Simulation summary

compound, symmetry, system, theory, remark, surface formation energy [J/m²]
(112̄0)-oriented ordered InAs₀.₂Sb₀.₈ surface, R3̄m, 4.2 Å thick layer, r2SCAN, doubtful: it includes the strain energy of another functional's geometry, 0.3